When nickel replacing platinum in PtTa4 (I4/m) (1 of 5 replaced) is calculated with r2SCAN+rVV10, the substitution energy is 1.66 eV.